1. Sn2PbTeO4Br2 (space group Amm2): PBEsol electron effective mass m* 0.46 m0